Fe6CoPd (P4/mmm), (102) surface
functional: r²SCAN
work function: 4.2 eV

Ta2Sn2C (P-3m1, no. 164), (0001) surface plane
functional: r²SCAN
work function: 4.9 eV

La2ScTiGe2 (Immm, no. 71), (001) surface plane
functional: r²SCAN
work function: 2.3 eV

WPt3 (Pmmn, no. 59), (011) surface plane
functional: r²SCAN
work function: 5.4 eV